Simulation summary

Formula	Symmetry	Case	Functional	Result
ZnLaSi2	P2_1/m, no. 11	under uniaxial strain of +0.75% in the [100] direction	DFT-PBEsol	average DOS within approximately ±0.2 eV of the Fermi level 0.361 states/eV per atom; elastic strain energy 0.338 meV per atom; tension-positive uniaxial stress 0.644 GPa
ordered Hg0.5Cd0.5S0.75Te0.25	P4mm, no. 99	-	DFT-r2SCAN	average DOS within approximately ±0.2 eV of the Fermi level 0.145 states/eV per atom
Cu5AgRu2	P3m1, no. 156	under uniaxial strain of -1.5% in the [0001] direction	DFT-r2SCAN	average DOS within approximately ±0.2 eV of the Fermi level 0.751 states/eV per atom; elastic strain energy 2.196 meV per atom; tension-positive uniaxial stress -3.523 GPa
MoNi	Pm-3m, no. 221	-	mBEEF	average DOS within approximately ±0.2 eV of the Fermi level 1.352 states/eV per atom; average vF 3.501 10⁵ m/s
NbSrAsO2	P4/mmm, no. 123	-	DFT (LDA)	average DOS within approximately ±0.2 eV of the Fermi level 0.122 states/eV per atom
PbGeSi	P-3m1	-2.4% biaxial strain in the (0001) plane	DFT-HSE06	average DOS within approximately ±0.2 eV of the Fermi level 0.278 states/eV per atom; average in-plane stress (σxx + σyy)/2 (tensile > 0) -1.994 GPa
Ga5MgPt4	Cm, no. 8	under uniaxial strain of +2% in the [001] direction	HSEsol	average DOS within approximately ±0.2 eV of the Fermi level 0.214 states/eV per atom; elastic strain energy 2.903 meV per atom; tension-positive uniaxial stress 2.759 GPa
Co4WTi5	P4/mmm, no. 123	-	vdW-DF3-opt1	average DOS within approximately ±0.2 eV of the Fermi level 1.039 states/eV per atom
MoCu3	Pmmm	-	DFT-r2SCAN	average DOS within approximately ±0.2 eV of the Fermi level 0.567 states/eV per atom; average vF 4.028 10⁵ m/s; relative energy vs. the Pmmn polymorph -119.5 meV per atom
Ga2ZnSr	Cmcm, no. 63	-	DFT-r2SCAN	average DOS within approximately ±0.2 eV of the Fermi level 0.310 states/eV per atom
CeCo3B2	P6/mmm	+2% biaxial strain in the (0001) plane	PBEsol+SOC	average DOS within approximately ±0.2 eV of the Fermi level 0.742 states/eV per atom
AlCuPt2	P2/m, no. 10	-	AM05	average DOS within approximately ±0.2 eV of the Fermi level 0.495 states/eV per atom; average vF 5.019 10⁵ m/s